LDA gives rutile-structured TiO₂ with 2 erbium substituted for titanium and 1 missing oxygen atom per 8 formula units (lowest arrangement found, stress-free, space group Imm2, the ideal rutile cell's axes a ≤ b) (remark: not checked against measurements; undoped rutile TiO2 comes out much too soft; includes local shifts around the defects) a polar displacement parallel to a averaged over titanium sites of 0.072 angstrom, a b component of the average Ti polar displacement of 0.072 angstrom, an average polar displacement of Ti along c of 0.000 angstrom and an ionic polarization calculated from formal charges of 9.3 μC/cm2.
r2SCAN+rVV10 gives rutile-phase TiO₂ doped substitutionally with 1 Al in place of Ti and interstitially with 1 H per 8 formula units (lowest arrangement found, stress-free, space group P1, the ideal rutile cell's axes a ≤ b) (remark: not checked against measurements; undoped rutile TiO2 comes out much too soft; includes local shifts around the defects) a polar displacement parallel to a averaged over titanium sites of 0.041 angstrom, a b component of the average Ti polar displacement of 0.003 angstrom, an average polar displacement of Ti along c of 0.048 angstrom and an ionic polarization calculated from formal charges of 10.6 μC/cm2.
r2SCAN+rVV10 predicts that rutile-phase TiO₂ doped substitutionally with 1 N in place of O and interstitially with 1 H per 8 formula units (lowest arrangement found, stress-free, space group Cm, the ideal rutile cell's axes a ≤ b) (remark: not checked against measurements; undoped rutile TiO2 comes out much too soft; includes local shifts around the defects) has a polar displacement parallel to a averaged over titanium sites of 0.067 angstrom, a b component of the average Ti polar displacement of 0.021 angstrom, an average polar displacement of Ti along c of 0.000 angstrom and an ionic polarization calculated from formal charges of 14.3 μC/cm2.